First-principles data

According to PBE+U, rhombohedral barium lead vanadium oxide BaPb3V4O12 [R-3] has an average volume per atom of 12.4 A^3/atom.
At the r²SCAN level, β-Fe2PO5 [I41/amd] (at 2.5 GPa) shows a total magnetic moment per atom of 0.00 Bohr magnetons per atom.
According to LAK, a sheet of SnBiSbTe4 (+1% uniaxial strain in its plane, at right angles to a shortest lattice vector) (remark: doubtful) has an IP of 5.04 eV.
According to MACE-MPA-0 (machine-learned potential), tetragonal lanthanum iron aluminum oxide La2FeAlO6 [P4/mmm] (remark: without LO-TO splitting) has a highest Γ-point phonon frequency of 592 cm-1.